{"compound": "(100)-oriented tetragonal Ga2AlPAs2 surface", "space_group": "I-4m2, #119", "system": "d_slab = 7.9 Å", "method": "PBE", "conduction band minimum below the vacuum level [eV]": 4.12}